formula; space group; case; method; remark; result
orthorhombic B4Cl3FSe4; Amm2; -; HSE06+D3; -; average Cl nearest-neighbor distance 1.719 angstrom
In4NAs2P; R3m; -; r²SCAN; -; mean atomic volume 24 A^3/atom
tetragonal CuGaTe4Zn2; I-42m; +1.6% biaxial strain in the (100) plane; r²SCAN; -; mean atomic volume 28 A^3/atom
tetragonal CoPd3; P4/mmm; +2% biaxial strain in the (001) plane; r²SCAN; doubtful; strain energy 7.390 meV/atom